According to PBEsol (partly with r2SCAN force constants) + T-matrix and Boltzmann transport, a substitutional Cu impurity at the Ga site in GaN (charge -1, 1 unpaired electron, no free-carrier scattering, 1e20 defects/cm³, 300 K, relaxation-time approximation) (remark: the same calculation in r2SCAN missed its lab check on dopants that give free carriers; the defect's scattering is probably a little low; leaves out scattering by the defect's spin or reorientation; sensitive to a small gap between the defect's levels) has a frequency below which phonons carry 50% of the heat of 4.9 THz and a phonon mean free path Λ corresponding to a normalized cumulative thermal conductivity of 50% of 87 nm. At the PBEsol (partly with r2SCAN force constants) + T-matrix and Boltzmann transport level, a substitutional vanadium impurity at the Al site in AlAs (neutral, 2 unpaired electrons, 1e20 defects/cm³, 300 K, relaxation-time approximation) (remark: the same calculation in r2SCAN missed its lab check; leaves out scattering by the defect's spin or reorientation) shows a frequency below which phonons carry 50% of the heat of 1.7 THz and a phonon mean free path Λ corresponding to a normalized cumulative thermal conductivity of 50% of 330 nm. According to HSE06 (partly with r2SCAN force constants) + T-matrix and Boltzmann transport, P on Ge's site in zinc-blende GeSi [F-43m] (ordered model, charge +1, no free-carrier scattering, 1e20 defects/cm³, 300 K, relaxation-time approximation) (remark: the same calculation in r2SCAN missed its lab check on dopants that give free carriers; the real, disordered material conducts heat much less well) has a frequency below which phonons carry 50% of the heat of 1.9 THz and a phonon mean free path Λ corresponding to a normalized cumulative thermal conductivity of 50% of 990 nm. At the PBEsol (partly with r2SCAN force constants) + T-matrix and Boltzmann transport level, As at an interstitial site in c-BN (charge +3, no free-carrier scattering, 1e20 defects/cm³, 300 K, relaxation-time approximation) (remark: the same calculation in r2SCAN missed its lab check on dopants that give free carriers; the defect's scattering is probably a little low) shows a frequency below which phonons carry 50% of the heat of 4.7 THz and a phonon mean free path Λ corresponding to a normalized cumulative thermal conductivity of 50% of 310 nm. According to HSE06 (partly with r2SCAN force constants) + T-matrix and Boltzmann transport, a substitutional Zn impurity at the Al site in AlN (charge -1, no free-carrier scattering, 1e20 defects/cm³, 300 K, relaxation-time approximation) (remark: the same calculation in r2SCAN missed its lab check on dopants that give free carriers; the defect's scattering is probably a little low) has a frequency below which phonons carry 50% of the heat of 3.3 THz and a phonon mean free path Λ corresponding to a normalized cumulative thermal conductivity of 50% of 410 nm. At the HSE06 (partly with r2SCAN force constants) + T-matrix and Boltzmann transport level, Mg on C's site in 4H-SiC [P63mc] (4H polytype, quasi-cubic (k) C site, charge +2, 2 unpaired electrons, Mg relaxed off the site, no free-carrier scattering, 1e20 defects/cm³, 300 K, relaxation-time approximation) (remark: the same calculation in r2SCAN missed its lab check on dopants that give free carriers; the defect's scattering is probably a little low; leaves out scattering by the defect's spin or reorientation; may not be converged in the phonon mesh; from a small supercell, whose images affect the defect strongly) shows a frequency below which phonons carry 50% of the heat of 2.4 THz and a phonon mean free path Λ corresponding to a normalized cumulative thermal conductivity of 50% of 1800 nm. At the PBEsol (partly with r2SCAN force constants) + T-matrix and Boltzmann transport level, a substitutional Ca impurity at the Al site in sapphire (Al$_{2}$O$_{3}$) (charge -1, no free-carrier scattering, 1e20 defects/cm³, 300 K, relaxation-time approximation) (remark: the same calculation in r2SCAN missed its lab check on dopants that give free carriers; the defect's scattering is probably a little low) shows a frequency below which phonons carry 50% of the heat of 4.1 THz and a phonon mean free path Λ corresponding to a normalized cumulative thermal conductivity of 50% of 50 nm. According to r2SCAN + T-matrix and Boltzmann transport, a substitutional Au impurity at the In site in c-In$_{2}$O$_{3}$ (S6-symmetric In site, charge +2, no free-carrier scattering, 1e20 defects/cm³, 300 K, relaxation-time approximation) (remark: this method missed its lab check on dopants that give free carriers; the defect's scattering is probably a little low) has a frequency below which phonons carry 50% of the heat of 1.5 THz and a phonon mean free path Λ corresponding to a normalized cumulative thermal conductivity of 50% of 120 nm. According to PBEsol (partly with r2SCAN force constants) + T-matrix and Boltzmann transport, Al at an interstitial site in GaAs (charge +3, no free-carrier scattering, 1e20 defects/cm³, 300 K, relaxation-time approximation) (remark: the same calculation in r2SCAN missed its lab check on dopants that give free carriers; the defect's scattering is probably a little low) has a frequency below which phonons carry 50% of the heat of 1.2 THz and a phonon mean free path Λ corresponding to a normalized cumulative thermal conductivity of 50% of 380 nm. According to HSE06 (partly with r2SCAN force constants) + T-matrix and Boltzmann transport, a substitutional F impurity at the P site in GaP (neutral, F relaxed off the site, like an interstitial beside a vacancy, 1e20 defects/cm³, 300 K, relaxation-time approximation) (remark: the same calculation in r2SCAN missed its lab check) has a frequency below which phonons carry 50% of the heat of 1.2 THz and a phonon mean free path Λ corresponding to a normalized cumulative thermal conductivity of 50% of 720 nm. At the HSE06 (partly with r2SCAN force constants) + T-matrix and Boltzmann transport level, a substitutional H impurity at the O site in α-BeO (charge +1, no free-carrier scattering, 1e20 defects/cm³, 300 K, relaxation-time approximation) (remark: the same calculation in r2SCAN missed its lab check on dopants that give free carriers; the defect's scattering is probably a little low) shows a frequency below which phonons carry 50% of the heat of 8.1 THz and a phonon mean free path Λ corresponding to a normalized cumulative thermal conductivity of 50% of 53 nm. At the r2SCAN + T-matrix and Boltzmann transport level, a substitutional Ca impurity at the Zn site in ZnInGaO$_{4}$ [No. 160] (ordered model, neutral, 1e20 defects/cm³, 300 K, relaxation-time approximation) (remark: this method missed its lab check; the real, disordered material conducts heat much less well) shows a frequency below which phonons carry 50% of the heat of 1.7 THz and a phonon mean free path Λ corresponding to a normalized cumulative thermal conductivity of 50% of 210 nm.